* AuNi₅Te₈ (I4̄m2), Zn_Ni (4-fold site), 1 in 10: r2SCAN+rVV10 D(E) averaged from about 0.4 eV below to about 0.4 eV above EF 0.593 states/eV per atom
* Cr₂Ni₉Sn (P4/mmm), Sn_Ni (q = 0) (site 1 of 4), 48-atom cell: r²SCAN D(E) averaged from about 0.4 eV below to about 0.4 eV above EF 1.004 states/eV per atom, spin polarization around the Fermi energy 45.80 %, net spin magnetisation per cell 20.31 Bohr magnetons, maximum site-projected spin moment 2.662 Bohr magnetons